cesium thallium chloride Cs4TlCl5 in #79, +2.4% uniaxial strain along [100]; r²SCAN+SOC; calculated lowest direct band-gap energy E_dir: 4.262 eV
Lu2C3N6 in #12; LDA (remark: doubtful); orientationally averaged effective hole mass (harmonic average): 1.269 m_e
PdNb2Te6 in C2/m; HSE06 (remark: doubtful: it includes the strain energy of another functional's geometry); heat of formation: -0.54 eV/atom
LuHAt2 in #194; PET-MAD-S 1.6+D3(BJ) (machine-learned potential); arithmetic mean of the Voigt and Reuss shear moduli: 20.39 GPa; E_VRH: 50.93 GPa; elastic modulus C11: 97.37 GPa; elastic modulus C12: 28.38 GPa; elastic modulus C13: 8.98 GPa; elastic modulus C33: 45.39 GPa